We ran LDA on r2SCAN+rVV10 geometries on a short-circuited RhAl/PbTiO3/RhAl (001) heterostructure with Rh-terminated RhAl and with PbTiO3 in the tetragonal P4mm phase (17 cation planes thick, ending in TiO2, CsCl-type RhAl strained to fit the film, abrupt single-domain model) (remark: not checked against measurements; the electrode is strained by up to 7.8%; carriers spilled into the film in r2SCAN+rVV10, so barriers and fields reflect a pinned band edge, not the interface) and found that its out-of-plane electric field in the film (negative if it opposes the polarization) is -2.8 MV/cm.
When the reaction Ti(CH3NCH2)(N(CH3)2)* → Ti(N(CH3)2)* + CH3NCH2* on Al-terminated γ-TiAl(110) is calculated with harmonic transition-state theory on r2SCAN+rVV10//rev-vdW-DF2 (remark: the same calculation in rev-vdW-DF2 missed its lab check on barriers; the energy of spin polarization is rev-vdW-DF2's; the slab's lower magnetic state isn't used), the log10 of the forward rate constant in s⁻¹ (200 °C) is -7.9, the log10 of the forward rate constant in s⁻¹ (300 °C) is -4.3, the log10 of the forward rate constant in s⁻¹ (400 °C) is -1.7 and the log10 of the backward rate constant in s⁻¹ (300 °C, per site at unit coverages) is 6.6.
We ran r2SCAN+rVV10 on Sc-doped layered hexagonal AlN (25% of cation sites, layers held flat) (clamped to the wurtzite phase's (0001) plane at +2% biaxial strain, one quasi-random Al36Sc12N48 cell) (remark: not checked against measurements) and found that its energy relative to the wurtzite film is 155.4 meV per formula unit.
We ran transition-state theory on RPBE with PBEsol's prefactor on a single Rh adatom at a B-type step on Rh(111) with 50% Mn in the edge row, at every other site (remark: the same calculation in r2SCAN+rVV10 missed its lab check on barriers; the adatom is metastable, as it's lower once it enters or rearranges the surface; the added element's arrangement is assumed) and found that its rate per path of descending the step by a hop (25 °C) is 0.11 s⁻¹, its rate per path of descending the step by a hop (100 °C) is 52 s⁻¹, its rate per path of descending the step by a hop (250 °C) is 57000 s⁻¹ and its rate per path of descending the step by a hop (400 °C) is 2.8e+06 s⁻¹.